DFT results

Formula & Symmetry & Theory & V/N [Å³ per atom] \\
\hline
AlRu2La2 & No. 71 & DFT-r2SCAN & 21.9 \\
InNi4Nd & No. 216 & DFT-r2SCAN & 14.8 \\